B replacing C (B_C) (next to 6 Nb) in HfNbAlC [P-3m1] (1-in-8 replacement) was studied in PBE, where its unit cell dimension a equals 3.206 Å, its c-axis length equals 14.17 Å, its mean dopant–neighbour distance over the 6 closest atoms equals 2.236 Å and its ΔV/V (per-atom volumes) equals 0.594 %.